compound & case & theory & remark & ¹¹B→¹⁰B isotope shift of the harmonic frequency for the defect's B atom [cm-1] \\
\hline
gallium(III) nitride & defect pair of an As substitutional on N and a B substitutional on Ga, charge +2, C1 symmetry, local vibrational mode: the 6th highest of 8, in a phonon gap & DFT-r2SCAN & its lab check passed, but had no case like this & 3.7 \\
indium(III) phosphide & defect pair of a B substitutional on In and an interstitial H atom, charge +1, C3v symmetry, local vibrational mode: the 10th highest of 10, 2-fold degenerate, in a phonon gap & DFT-r2SCAN & its lab check passed, but had no case like this & 1.0 \\